Calculated properties

| Compound | Space group | Case | Theory | Remark | Result |
|---|---|---|---|---|---|
| amorphous phase of Y$_{2}$O$_{3}$ | - | one triplet O2 molecule, lowest-energy site in one cell, centered 1.74 Å from the nearest atom of the pristine glass, shortest O–O contact 2.43 Å | PBE0-D3(BJ) on r2SCAN+rVV10 geometries | not checked against measurements; a learned potential made the glass; bonds of the glass change; the search can miss sites where the gas takes an electron or reacts; the gas is partly an ion, which semilocal DFT favours | solution energy (relative to the free gas, negative if bound) 0.80 eV |
| trimolybdenum silicide | Pm$\bar{3}$n, #223 | Sn substituting for Si (SnSi), chemical potentials bounded by the elemental phases or spontaneous vacancy formation, competing compounds not considered | RPBE on r2SCAN geometries | not checked against measurements | defect formation energy of dissolved Sn, Mo-rich chemical potentials, bulk Sn reference 0.57 eV; defect formation energy of dissolved Sn, Si-rich chemical potentials, bulk Sn reference 1.79 eV |